First-principles data

Compound	System	Functional	Remark	Wavefunction weight on layer 1 from the bottom at the conduction band edge E_c [%]	Wavefunction weight on layer 2 from the bottom at the conduction band edge E_c [%]	Wavefunction weight on layer 3 from the bottom at the conduction band edge E_c [%]	Wavefunction weight on layer 4 from the bottom at the conduction band edge E_c [%]
AbA-CaC-AbA-BaB stacking polytype of 4-layer WS2	stacking notation starts at the bottom, capitals mark anions	r²SCAN+rVV10	not checked against measurements	13	40	33	14
4-layer stack of BN in Ab Ba Ac Ca stacking	stacking notation starts at the bottom, capitals mark anions	rev-vdW-DF2 with spin-orbit coupling	not checked against measurements	5	22	45	28
vdW stack of 4 WSe2 layers in AbA-BaB-AcA-CaC registry	stacking notation starts at the bottom, capitals mark anions	HSE06 on r²SCAN+rVV10 geometries	not checked against measurements	22	41	27	11
a 4-layer stack of H-MoTe2 in AbA BcB CbC BcB stacking	sites lettered from the bottom, anions in capitals	rev-vdW-DF2 with spin-orbit coupling	not checked against measurements	15	32	38	16